Formula, System, Method, Remark, Result
Ta at the Σ9 symmetric tilt grain boundary with [1-10] tilt axis and (221) habit plane in fcc Cu, 1 solute atom per 0.77 nm², GGA-PBEsol, only its sign in r2SCAN was checked against measurements, "solute-induced change in the work of separation per solute atom in the Rice-Wang model, solute staying where cleavage leaves it (negative = embrittling) 0.84 eV"
S at the Σ9 (221)[1-10] symmetric tilt grain boundary in bcc Mo, one solute atom per 0.89 nm², r2SCAN meta-GGA, only its sign was checked against measurements, "solute-induced change in the work of separation per solute atom in the Rice-Wang model, solute staying where cleavage leaves it (negative = embrittling) -1.83 eV; W_sep(segregated) − W_sep(clean), as-cleaved solute position -0.33 J/m2"
Mn at the Σ9 symmetric tilt grain boundary with [1-10] tilt axis and (221) habit plane in fcc Ir, 1 solute atom per 0.89 nm², RPBE, only its sign in r2SCAN was checked against measurements, "Rice-Wang change in cleavage work per impurity atom (negative when embrittling), impurity at its minimum-energy site on either cleaved surface -0.18 eV"
Ni solute at the (10-11)[1-210] symmetrical tilt grain boundary in hcp Ru, 1 solute atom per 0.66 nm², GGA-PBEsol, only its sign in r2SCAN was checked against measurements, "Rice-Wang change in cleavage work per impurity atom (negative when embrittling), impurity at its minimum-energy site on either cleaved surface -0.21 eV"
Co segregated at the Σ5 (310)[001] symmetric tilt grain boundary in fcc Rh, 1 solute atom per 0.91 nm², GGA-PBEsol, only its sign in r2SCAN was checked against measurements, "Rice-Wang change in cleavage work per impurity atom (negative when embrittling), impurity at its minimum-energy site on either cleaved surface -0.02 eV"